r²SCAN+rVV10 run on orthorhombic (Pca2_1) Hf0.5Zr0.5O2(001) ferroelectric capacitor with Mo(110) electrodes at zero bias, 8 cation planes thick, ordered alloy, bcc Mo strained to fit the film, abrupt single-domain model, polarization counted from cubic fluorite, polarized from bottom to top, with one added H atom between cation planes 1 and 2 from the bottom, one per 79 Å², neutral cell (remark: not checked against measurements) finished: energy to add one H relative to H2 at 0 K, uncorrected = 0.90 eV, Bader electron transfer ΔN (defect → bottom-electrode atoms) = 0.20, defect-to-top-electrode electron transfer (Bader, electrode atoms only) = 0.04, Bader charge of the added H = 0.63 e
LDA on r²SCAN+rVV10 geometries run on shorted thin-film capacitor of wurtzite-structured Al0.67Sc0.33N(0001) with Ti-terminated TiN(111) as top and bottom electrodes, 8 cation planes thick, ordered alloy with zigzag chains of the rarer cation, rock-salt TiN strained to fit the film, abrupt single-domain model, polarized from bottom to top, with one added H atom in the layer of cation plane 4 from the bottom, one per 55 Å², neutral cell (remark: not checked against measurements; the electrode is strained by up to 5.6%) finished: energy to add one H relative to H2 at 0 K, uncorrected = 1.04 eV
r²SCAN+rVV10 run on a shorted capacitor of polar (Pca21) Hf0.5Zr0.5O2 (001) between Ti-ended TiN(111) electrodes, 8 cation planes thick, ordered alloy, rock-salt TiN strained to fit the film, abrupt single-domain model, polarization counted from cubic fluorite, polarized from bottom to top, with one added H atom between cation planes 2 and 3 from the bottom, one per 79 Å², neutral cell (remark: not checked against measurements; the defect may be spread over several sites; the film became distorted at an interface) finished: energy to add one H relative to H2 at 0 K, uncorrected = 0.82 eV, Bader electron transfer ΔN (defect → bottom-electrode atoms) = -0.95, defect-to-top-electrode electron transfer (Bader, electrode atoms only) = 0.01, Bader charge of the added H = -0.61 e